Calculated properties

## AlGa7Te4Se4, sheet
DFT-PBE results
remark: doubtful: it includes the strain energy of another functional's geometry
energy of mixing from Ga2TeSe and Al2TeSe as such sheets: -9.580 meV/atom

## ordered Al0.625Ga0.375Te0.5Se0.5, two-dimensional structure
MACE-MPA-0+D3(BJ) (machine-learned potential) results
remark: doubtful: the cell and its end members may not have kept one structure
energy of mixing from Ga2TeSe and Al2TeSe as such sheets: -22.82 meV/atom